Within r²SCAN+rVV10, the etch step Cl2(g) → Cl (on a further Si) + Cl (on the site's own Si and its neighbour Si), with the surface's Si-Si (the named bond) parted (the first reaction of Cl2 near the Si-Si dimer bond of (*Si)2(*SiH)SiCl) on Si(100)-(2×1) slab fully H-capped at the dimers, one H per dimer atom (1.18 nm² cell) is found to have a ZPVE correction to the activation barrier from the adsorbed state of -0.02 eV, a ZPE(TS) − ZPE(separated reactants) of 0.00 eV, a zero-point energy correction to the pre-reaction adsorption energy of 0.02 eV and a ZPVE correction to ΔE_rxn (product relative to separated reactants) of 0.04 eV.
The reaction O-Zr(C5H5)(NMe2)2* + NH2 → O-Zr(C5H5)(NMe2)(NMeCH2)* + NH3 (hydrogen abstraction by a radical; following O-H* + ZrCp(NMe2)3 → O-Zr(C5H5)(NMe2)2* + HNMe2; the grafted Zr is bonded to one O of the surface) on α-cristobalite SiO2(101) with 4.9 single silanols per nm² (1.63 nm² cell) was studied in r²SCAN+rVV10, where its ZPE(TS) − ZPE(adsorbed reactants) equals -0.06 eV, its ΔZPE‡ relative to the separated reactants equals -0.01 eV and its zero-point energy correction to the reaction energy (separated reactants to separated products) equals 0.04 eV.
Within r²SCAN+rVV10, the etch step (*Ge)2GeF2 + HF(g) + H2O(g) → (*Ge)GeF3 + *GeH + H2O(g) (HF breaking the Ge-Ge back bond, with H2O as the proton's relay; once the site has reacted with 1 HF) on Si₀.₅Ge₀.₅(100)-(2×1), with one H on each dimer atom (1.22 nm² cell) (remark: one random arrangement of the alloy) is found to have a ZPVE correction to the activation barrier from the adsorbed state of -0.10 eV, a ZPE(TS) − ZPE(separated reactants) of 0.08 eV, a zero-point energy correction to the co-adsorption energy of the reactant pair before reaction of 0.18 eV and a zero-point energy correction to the reaction energy, from separated reactants to separated products of 0.01 eV.